Simulation summary

reduced-density amorphous InGaZnO₄ (ρ = 5.24 g cm⁻³), O atom (bonded to 1 In, 1 Ga and 2 Zn; 3.76 Å from the defect) at interstitial H (charge +1; as a hydroxyl; nearest metals Ga at 2.5 Å, Ga at 2.6 Å, Zn at 2.6 Å, In at 2.7 Å and Ga at 2.9 Å) | HSE06 on r2SCAN geometries (remark: such values missed their lab check; a learned potential made the glass) | ¹⁷O quadrupolar coupling constant C_Q: 2.09 MHz
amorphous mixed oxide of indium, gallium and zinc in the atomic proportions 1:3:2, O atom (bonded to 2 Ga and 1 Zn; 3.91 Å from the defect) at an O vacancy holding one H (charge -1; as H on metal; the missing O was bonded to 1 Ga and 3 Zn; nearest metals Ga at 1.6 Å, Zn at 1.6 Å, Ga at 2.0 Å, Ga at 3.2 Å and Ga at 3.3 Å) | HSE06 on r2SCAN geometries (remark: such values missed their lab check; a learned potential made the glass; it may ionize in a larger cell; metals trap two of the electrons, and in HSE06 such forms are almost never as stable as charge +1) | ¹⁷O quadrupolar coupling constant C_Q: 6.12 MHz